- LuInF4 (C2/c): r²SCAN calculated band gap 2.89 eV
- D019 Fe3Ga, +1.6% biaxial strain in the (10-10) plane: r²SCAN calculated band gap 0.00 eV